FeCoPd2 [F-43m] was studied in GGA-PBE, where its density equals 9.835 g/cm³, its mean distance to the nearest neighbour equals 2.619 Å, its lattice constant a equals 6.048 Å and its mean distance from the Pd site to its 8 nearest neighbours equals 2.619 Å.
Within GGA-PBEsol, InAlSn4C2 [P-6m2] is found to have a density of 6.869 g/cm³, a mean distance to the nearest neighbour of 2.573 Å, a lattice constant a of 3.389 Å, a lattice constant c of 15.57 Å and a mean distance from the C site to its 6 nearest neighbours of 2.390 Å.
When CoZrF6 (Fm-3m) is measured, a = 8.021 Å (ordered ReO3 type, cubic, 298 K). Within GGA-PBE, cubic CoZrF6 [Fm-3m] is found to have a density of 3.263 g/cm³, a mean distance to the nearest neighbour of 2.027 Å, a lattice constant a of 8.131 Å and a mean distance from the Co site to its 6 nearest neighbours of 2.041 Å.
Within GGA-PBEsol, K2VNbO6 [Pm] is found to have a density of 3.821 g/cm³, a mean distance to the nearest neighbour of 1.973 Å, a lattice constant a of 5.003 Å, a lattice constant b of 3.697 Å, a lattice constant c of 7.474 Å and a β of the conventional cell of 90.68 °.
Within GGA-PBEsol, ScAgCdAl [F-43m] is found to have a density of 6.616 g/cm³, a mean distance to the nearest neighbour of 2.877 Å, a lattice constant a of 6.645 Å and a mean distance from the Ag site to its 8 nearest neighbours of 2.877 Å.
Within r²SCAN, CSi3 [P21/m] is found to have a density of 2.640 g/cm³, a mean distance to the nearest neighbour of 1.998 Å, a lattice constant a of 6.079 Å, a lattice constant b of 3.498 Å, a lattice constant c of 11.39 Å and a β of the conventional cell of 91.35 °.
Within GGA-PBEsol, AgCuPdGe [F-43m] is found to have a density of 10.01 g/cm³, a mean distance to the nearest neighbour of 2.663 Å, a lattice constant a of 6.149 Å and a mean distance from the Ge site to its 8 nearest neighbours of 2.663 Å.
In experiments on HfC (face-centred cubic, Fm-3m), the density is 12.7 g/cm³ (theoretical density). HfC [P63/mmc] was studied in GGA-PBE, where its density equals 10.64 g/cm³, its mean distance to the nearest neighbour equals 2.222 Å, its lattice constant a equals 3.849 Å, its lattice constant c equals 4.635 Å and its shortest distance from Hf to another atom equals 2.222 Å.
Within r²SCAN, Pb2ZrSnO6 [Fm-3m] is found to have a density of 8.579 g/cm³, a mean distance to the nearest neighbour of 2.218 Å, a lattice constant a of 8.231 Å and a mean distance from the Sn site to its 6 nearest neighbours of 2.041 Å.
As measured, HfSiO4 (hafnon, zircon type, I41/amd) has a density of 7 g/cm³. hafnium silicate (HfSiO4) [C2] was studied in GGA-PBEsol, where its density equals 3.264 g/cm³, its mean distance to the nearest neighbour equals 1.698 Å, its lattice constant a equals 5.810 Å, its lattice constant b equals 10.06 Å, its lattice constant c equals 9.415 Å and its β of the conventional cell equals 90.00 °.
Within GGA-PBEsol, AlSbP2F2 [P2/m] is found to have a density of 3.678 g/cm³, a mean distance to the nearest neighbour of 2.050 Å, a lattice constant a of 5.018 Å, a lattice constant b of 4.116 Å, a lattice constant c of 5.614 Å and a β of the conventional cell of 104.5 °.
ReCoGe2 [P21] was studied in GGA-PBEsol, where its density equals 12.00 g/cm³, its mean distance to the nearest neighbour equals 2.389 Å, its lattice constant a equals 4.798 Å, its lattice constant b equals 4.681 Å, its lattice constant c equals 4.813 Å and its β of the conventional cell equals 91.23 °.
Ga4NPAs2 [Pmm2] was studied in PBE+D3(BJ), where its density equals 4.609 g/cm³, its mean distance to the nearest neighbour equals 2.137 Å, its lattice constant a equals 3.817 Å, its lattice constant b equals 6.622 Å, its lattice constant c equals 6.751 Å and its mean distance from the Ga site to its first shell of neighbours equals 2.154 Å.
In2GaAlN4 [P-4m2] was studied in r²SCAN, where its density equals 6.058 g/cm³, its mean distance to the nearest neighbour equals 1.997 Å, its lattice constant a equals 3.319 Å, its lattice constant c equals 9.516 Å and its mean distance from the N site to its 4 nearest neighbours equals 2.046 Å.
Within GGA-PBE, ZrHfO4 [P-4m2] is found to have a density of 8.113 g/cm³, a mean distance to the nearest neighbour of 2.077 Å, a lattice constant a of 3.608 Å, a lattice constant c of 5.247 Å and a mean distance from the Hf site to its 4 nearest neighbours of 2.076 Å.
Within GGA-PBEsol, Ga2NAs [P3m1] is found to have a density of 5.719 g/cm³, a mean distance to the nearest neighbour of 2.114 Å, a lattice constant a of 3.585 Å, a lattice constant c of 11.91 Å and a mean distance from the As site to its 4 nearest neighbours of 2.360 Å.